Computed values

According to r²SCAN, an O atom (bonded to 2 Ga and 2 Zn; 2.77 Å from the defect) at an O vacancy holding one H (charge -1; as H on metal; the missing O was bonded to 1 In and 2 Ga; nearest metals Ga at 1.7 Å, Ga at 1.8 Å, In at 2.4 Å, Zn at 2.8 Å and Zn at 3.2 Å) in amorphous-phase InGaZnO4 (remark: not checked against measurements; a learned potential made the glass; metals trap two of the electrons, and in HSE06 such forms are almost never as stable as charge +1; without the cell's charged background, about 0.2 eV higher per unit of positive charge; with the core hole its sign may differ) has an O 1s XPS binding energy shift (initial-state approximation) referenced to the mean of all O sites in the defect-free film of -0.14 eV and an initial-state O 1s core-level shift (CLS) from the same atom's binding energy in the pristine structure of -0.04 eV.